DFT results

compound & space group & system & theory & remark & result \\
\hline
WMo3S6Se2 & P3m1 & P substituting for Se (next to 3 Mo), 16.7% P & r2SCAN+rVV10 & doubtful & cell spin magnetic moment 0.271 Bohr magnetons; maximum atom-resolved spin moment 0.056 Bohr magnetons \\
orthorhombic Sn$_{2}$NBr & Pmn2$_{1}$ & ultrathin sheet, layer number N = 1 & PBE+D3(BJ) & - & ionization energy 5.31 eV \\
Bi3SbSe3Te3 & - & neutral Te vacancy (next to 3 Bi) in a sheet, 20-atom cell & RPBE & doubtful & ionization energy 4.70 eV \\
monoclinic NbWS$_{2}$Se$_{2}$ & Cm & Sb$_\text{S}$ center (next to 2 Nb and 1 W), 1/12 substitution & PBE+D3(BJ) & - & substitutional energy 2.44 eV \\
orthorhombic WP$_{2}$ (tungsten diphosphide) & Cmc2$_{1}$ & Ge$_\text{P}$ center (4-fold site), 1/24 substitution & MACE-MPA-0 (machine-learned potential) & - & substitutional energy 1.14 eV \\
rhombohedral MnBiSbTe$_{4}$ & R3m & ultrathin sheet, 2L & PET-OMat-S+D3(BJ) (machine-learned potential) & - & cleaving energy 0.41 J/m^2 \\
demicheleite-(Cl) (BiSCl) & Pnma & neutral Cl interstitial, 24-atom cell, from the pure elements & PBE+D4 & doubtful: it includes the strain energy of another functional's geometry & energy of formation 1.51 eV \\
L12 Fe3Ni & Pm-3m & (111) surface, 4.1 Å film & PBEsol & - & work function φ 4.96 eV \\
alpha-CsCl & Pm-3m & neutral Cl vacancy, 32-atom cell, Cl-rich & PBEsol & - & energy of formation 4.43 eV \\
cubic Cr$_{2}$VO$_{4}$ & Fd$\bar{3}$m & - & PET-OMat-S (machine-learned potential) & - & average volume per atom 11.4 Å³ per atom \\
monoclinic ordered Sc$_{0.5}$In$_{0.5}$N & C2/m & (010) surface, 8.1 Å thick & r²SCAN & - & ionization energy 4.25 eV \\
cubic Ca$_{6}$N$_{2}$BiSb & Fm$\bar{3}$m & - & LDA (VWN) & - & conduction-band effective mass 0.15 mₑ \\
trigonal SrZn$_{2}$AsSb & P3m1 & - & PBE+D3(BJ) & - & average DOS within approximately ±0.4 eV of the Fermi level 0.053 states/eV per atom \\
TaNbC2 & R-3m & neutral H interstitial, 28-atom cell & PW91 & - & average DOS within approximately ±0.4 eV of the Fermi level 0.311 states/eV per atom \\
TlInI$_{2}$ & - & ultrathin sheet & PBEsol & doubtful & ionization energy 5.00 eV \\
orthorhombic TiSi (titanium monosilicide) & Cmmm & (010) surface, 12.3 Å thick & LDA & - & work function φ 3.85 eV \\